DFT results

Formula, Symmetry, Theory, Remark, ΔH_mix relative to FrPtF6 (R-3m) and FrPtCl6 (R-3m) [meV/atom]
monoclinic Cl5FFrPt, "Cm, #8", r2SCAN meta-GGA, doubtful: the cell and its end members may not have kept one structure, -7.257